Computed values

Ba2Ag5Zn3 (P-4m2) by r²SCAN -> color coordinate L* 88, CIELAB a* -3, yellowness (b*) 5, C*_ab 6